DFT results

When one Ar atom in amorphous SiO2 (low density) (at the migration bottleneck of one glass model, inside a ring with 9 Si and 9 O members, centred 2.61 Å from the nearest atom before gas insertion, tightest contact 2.83 Å from guest Ar to host O) is calculated with r2SCAN+rVV10 (remark: not checked against measurements; the glass is a bond-switching model), the permeation activation energy EP (maximum along the most favorable pathway through the glass, measured from the free gas) is 0.08 eV, the activation energy for diffusion, from the most stable site to the top of the easiest path through the glass is 0.30 eV and the zero-point energy correction to the permeation barrier is 0.01 eV.

We ran DFT (r2SCAN) on an O atom (bonded to 2 In and 1 Zn; 2.84 Å from the defect) at an O vacancy holding two H (charge +2; as one H on metal and a hydroxyl; the missing O was bonded to 1 In and 3 Zn; nearest metals Zn at 1.9 Å, Zn at 2.0 Å, Zn at 2.4 Å, In at 2.6 Å and Ga at 3.1 Å) in amorphous oxide with a metal composition of In:Ga:Zn = 1:1:4 (remark: such values missed their lab check; a learned potential made the glass) and found that its C_Q(¹⁷O) is 5.97 MHz and its EFG tensor asymmetry is 0.32.

When P on Sb's site in AlSb (space group F-43m) (neutral, 1e20 defects/cm³) is calculated with r2SCAN + T-matrix and Boltzmann transport (remark: this method missed its lab check), the relative decrease in lattice thermal conductivity κL at 300 K is 51 % and the 1/κ_defective − 1/κ_pristine at 300 K is 16 m K/kW.

When an O atom (neighbours Ga at 1.82 Å (which has 4 O), Ga at 1.88 Å (6 O), Ga at 2.07 Å (5 O); 2.54 Å from the defect) at interstitial H (charge -1; as H on metal; nearest metals Ga at 1.8 Å, In at 2.0 Å, In at 2.7 Å, In at 3.0 Å and Ga at 3.0 Å) in amorphous oxide with a metal composition of In:Ga:Zn = 2:2:1 is calculated with r2SCAN ΔSCF (remark: not checked against measurements; a learned potential made the glass; usually not the lowest form at this charge; without the cell's charged background, about 0.2 eV higher per unit of positive charge), the oxygen 1s core-level binding energy minus its mean value in the film without defects is -0.07 eV.